Computed values

r2SCAN+rVV10 gives acetylacetone (enol) adsorbed on a free monolayer of MoSe2 (coverage 0.66 per nm², intact) (remark: not checked against measurements) an adsorption energy E_ads (negative = exothermic) of -0.53 eV.

r2SCAN+rVV10 in VASP gives AlN(0001) with OH on three of every four top Al atoms and H2O on the fourth, with adsorbed SiH2Cl2 (coverage 1.00 per nm², intact) (remark: not checked against measurements; the slab has an unscreened polarization field; the surface is metastable, as it has a lower form; at best metastable, as a reacted form is lower in r2SCAN+rVV10; a bond of the surface opens) an adsorption energy E_ads (negative = exothermic) of -0.66 eV.

RPBE//rev-vdW-DF2 predicts that CH3CH2I* on PF3-precovered Ir(111), 2.9 PF3 nm⁻² (1.03 nm² cell) (remark: the same calculation in rev-vdW-DF2 missed its lab check on clean surfaces) has an E_ads (negative if bound) of -0.26 eV and an adsorption energy relative to that on the clean surface (positive = destabilized) of -0.11 eV.

optB88-vdW//rev-vdW-DF2 predicts that the MoO2Br2 adsorbate on the Si termination of Mo3Si(110) with an existing N(CH3)2 adlayer (3.7 N(CH3)2 nm⁻²) (1.35 nm² cell) (remark: the same calculation in rev-vdW-DF2 missed its lab check on clean surfaces; the layer rearranges into a higher form than its reference, and a lower one may exist; the search may have missed a lower arrangement of the layer) has an E_ads (negative if bound) of -2.62 eV.